Crystal  Symmetry  Case  Theory  Remark  Result
tetragonal Mg3Pt2Rh  P4/mmm, no. 123  -  r2SCAN  -  average volume per atom 15.1 Å^3/atom
orthorhombic AlGaZn2La  Imm2, no. 44  -  LDA  -  mean density of states in a window of roughly ±0.2 eV centred on E_F 0.270 states/eV per atom
tetragonal AgCo2Sc  P4/mmm, no. 123  -  LDA  -  net magnetization 0.43 μB per atom
cubic AuAt  F-43m, no. 216  -  HISS  -  theoretical band gap 0.00 eV
monoclinic BiLi2SbS4  P2/m, no. 10  -  r2SCAN  without LO-TO splitting  maximum zone-center phonon frequency (no LO-TO splitting) 277 cm⁻¹
cubic HgRa2SeO6  Fm-3m, no. 225  -  HSE06  -  E_form -1.41 eV atom⁻¹
tetragonal GaCo2LiO4  I-42m, no. 121  -  HSE06  not the ground state  average volume per atom 11.4 Å^3/atom
cubic Cs2SiH6  Fm-3m, no. 225  -  LDA  -  B_0 23 GPa
Zn4SSe2Te  P-4m2  -  GAM  -  electron effective mass m* 0.11 m₀
triclinic ZnTiO3 (zinc metatitanate)  P-1, no. 2  biaxially strained by +1% in the (001) plane  SevenNet-0 (machine-learned potential)  -  average volume per atom 14.9 Å^3/atom
half-Heusler TiPtGe  F-43m  -1.5% biaxial strain in the (110) plane  MACE-MPA-0 (machine-learned potential)  -  strain energy per atom 6.374 meV atom⁻¹; avg. in-plane stress (+ = tension) -3.873 GPa
monoclinic In2ZnAu2Se4S  Cm, no. 8  -  r2SCAN  doubtful: this method may have relaxed the cell to another structure than the given one  average volume per atom 26.0 Å^3/atom
orthorhombic Cd3SSe2  Cmc21, no. 36  -  r2SCAN  -  E_form -0.78 eV atom⁻¹
monoclinic Li2HfO3 (lithium hafnate)  C2/m, no. 12  -  HSE06  -  average volume per atom 10.1 Å^3/atom
monoclinic TiKO3  C2/m, no. 12  -  PBEsol  -  frequency of the lowest Γ-point optical mode (negative values denote imaginary frequencies) 29.14 cm⁻¹; average electronic part of the relative permittivity 5.201; mean long-wavelength refractive index 2.281
orthorhombic AlZnScO4  Imma, no. 74  -  LDA  doubtful: it includes the strain energy of another functional's geometry  E_form -3.11 eV atom⁻¹
Ca6InGaO2  Fm-3m  -  HSE06  -  B_0 53 GPa
monoclinic KRbCs2F4  P2/m, no. 10  in the unit cell of Cs2RbTlF4  HSE06  -  average nearest-neighbor distance 2.881 Å; avg. NN distance at the K site (6 neighbors) 2.833 Å
orthorhombic AlCd2NO2  Cmc21, no. 36  -  r2SCAN+D3(BJ)  -  average volume per atom 13.7 Å^3/atom
tetragonal Mn3Nb2Ti  P4/mmm, no. 123  +1% uniaxial strain parallel to [100]  rVV10+SOC  -  mean density of states in a window of roughly ±0.2 eV centred on E_F 0.720 states/eV per atom; highest spin moment of any atom 0.160 μ_B; magnitude of the largest atomic orbital magnetic moment 0.005 μ_B
orthorhombic ScGe2 (scandium digermanide)  Cmcm, no. 63  biaxially strained by +1% in the (001) plane  r2SCAN  -  maximum distance from Sc to its first-shell neighbors 3.102 Å; strain component in the direction normal to (001) -0.613 %
Ba2C3  Pnnm  -  MACE-MPA-0+D3(BJ) (machine-learned potential)  doubtful: it relaxed to a cell whose proportions differ from the given one's by over 8%  E_form -0.03 eV atom⁻¹
rhombohedral PbHgCl6  R-3, no. 148  -  PBEsol  -  B_0 19 GPa
rhombohedral Ni3RuLu2  R-3m, no. 166  biaxially strained by -3.6% in the (10-10) plane  r2SCAN  -  mean density of states in a window of roughly ±0.2 eV centred on E_F 0.859 states/eV per atom; strain energy per atom 30.38 meV atom⁻¹; avg. in-plane stress (+ = tension) -9.722 GPa